Simulation summary

InAsP (P content 62.5%)/GeSn (Sn content 12.5%) heterojunction (substrate: In₀.₃₇₅Ga₀.₆₂₅As(110)) | HSE06+SOC | band offset VBM(InAs₀.₃₇₅P₀.₆₂₅) − VBM(Ge₀.₈₇₅Sn₀.₁₂₅): -0.738 eV | theoretical band gap E_g of InAs₀.₃₇₅P₀.₆₂₅: 0.987 eV | theoretical band gap E_g of Ge₀.₈₇₅Sn₀.₁₂₅: 0.0759 eV
ZnCdS (Zn content 50%)/AlP heterojunction (substrate: GaAs₀.₂₅P₀.₇₅(110)) | HSE06+SOC | band offset VBM(Zn₀.₅Cd₀.₅S) − VBM(AlP): -0.525 eV | theoretical band gap E_g of Zn₀.₅Cd₀.₅S: 2.57 eV | theoretical band gap E_g of AlP: 2.23 eV